First-principles data

Calculations on the first-order saddle point on the gas-phase ligand-exchange pathway from Co(CH₂CHCH₂)(CO)₃ + Al(C₂H₅)₃ to Co(C₂H₅)(CO)₃ + Al(CH₂CHCH₂)(C₂H₅)₂ (singlet path, step 2 of 2) with ωB97X-D3(BJ) yield a Co–C separation for the bond that undergoes scission in the reaction of 2.04 Å, a MBO of the Co–C bond that breaks in the reaction of 0.91, an Al–C separation for the bond that undergoes scission in the reaction of 2.13 Å, a MBO of the Al–C bond that breaks in the reaction of 0.61, a Co–C separation for the bond created by the reaction of 2.23 Å and a Co-C Mayer bond order (bond formed by the reaction) of 0.42.